Computed values

We ran r²SCAN+rVV10 on LaNaRb2Br6 in P21/c and found that its average net Bader charge per Rb atom is 0.86 e, its average net Bader charge per Na atom is 0.88 e, its average net Bader charge per La atom is 2.01 e and its average net Bader charge per Br atom is -0.77 e.